Formula, Space group, Functional, Smallest centre-to-centre separation of a waveguide pair at λ = 1310 nm [nm]
Cu₂ZnSiTe₂S₂, "C2, no. 5", "MPB, on r2SCAN with the gap of HSE06", 1097